{"formula": "LuAlO3 (LuAP)", "sg": "Imma", "xc": "r2SCAN", "effective mass of electrons along the crystallographic b axis [m_e]": 0.59, "electron m* (∥ a) [m_e]": 0.62, "electron effective mass along c [m_e]": 1.1}
{"formula": "Ti3GaC", "sg": "Pmmm", "xc": "r2SCAN", "ε2^inter(3 eV)": 15, "ε2^inter(5 eV)": 11}
{"formula": "Rb4PdO2", "sg": "R-3m", "xc": "r2SCAN+rVV10 shifted to the HSE06 gap", "calculated blueshift of the absorption onset from the bandgap [eV]": 0.36, "absorption threshold for vertical transitions at α = 10 μm⁻¹ [eV]": 3.04, "direct contribution to the absorption coefficient at 589 nm [per μm]": 0.00, "limiting efficiency of a 0.5-micrometre-thick solar cell based on the direct absorption spectrum [%]": 9.0}
{"formula": "Y6MnSi2S14", "sg": "P3", "xc": "HSE06", "calculated smallest direct gap [eV]": 2.61}
{"formula": "ZrNiIr", "sg": "P63/mmc", "xc": "r2SCAN", "mean Bader basin volume V_Bader of Zr [Å^3]": 11.9, "mean Bader basin volume V_Bader of Ni [Å^3]": 13.0, "mean Bader basin volume V_Bader of Ir [Å^3]": 20.1}
{"formula": "LaNi2O4", "sg": "C2/c", "xc": "r2SCAN+U", "elastic modulus c44 [GPa]": 66.3, "elastic modulus c55 [GPa]": 65.1, "elastic modulus c66 [GPa]": 46.8, "elastic modulus c15 [GPa]": 29.1, "elastic modulus c25 [GPa]": 14.4, "elastic modulus c35 [GPa]": 3.0}
{"formula": "Rh2ZnSi", "sg": "P4/mmm", "xc": "r2SCAN", "real permittivity ε′ at 633 nm": 0.73, "ε″(633 nm)": 15}
{"formula": "NaNp2F8", "sg": "C2/m", "xc": "r2SCAN+U", "occupation n_6d per Np atom": 1.0, "Np 6d-band center vs. EF (occupied states) [eV]": -6.32, "occupation n_5f per Np atom": 3.8, "Np 5f-band center vs. EF (occupied states) [eV]": -1.34, "occupation n_2p per F atom": 5.5, "F 2p-band center vs. EF (occupied states) [eV]": -5.33}